Formula; Symmetry; System; Theory; Remark; Log10 of the vacancies per host atom needed to trap half of the Ar (100 °C); Log10 of the vacancies per host atom needed to trap half of the Ar (400 °C); Log10 of the vacancies per host atom needed to trap half of the Ar (800 °C)
TaN; P6̄2m; Ar trapped at a vacancy of Ta, lowest in energy of the symmetry-distinct Ta sites; r2SCAN+rVV10 on rescaled r2SCAN geometries; "not checked against measurements; the small cell strains the interstitial, raising its energy; includes the vacancy's move to another kind of site"; -100.2; -55.9; -35.4
Ni2Si; Pnma; Ar trapped at a vacancy of Ni, the lowest of the inequivalent Ni sites; PBEsol on rescaled r2SCAN geometries; "not checked against measurements; the whole cell distorts with the interstitial, so it may depend much on the cell's size; the small cell strains the interstitial, raising its energy; includes the vacancy's move to another kind of site"; -46.1; -25.6; -16.1
W; Im3̄m; Ar trapped at a vacancy; PBEsol on rescaled r2SCAN geometries; "not checked against measurements; the small cell strains the interstitial, raising its energy"; -121.5; -67.6; -42.6
HfN; Fm3̄m; Ar trapped at a vacancy of N; RPBE on rescaled r2SCAN geometries; "not checked against measurements; the small cell strains the interstitial, raising its energy"; -47.1; -26.1; -16.3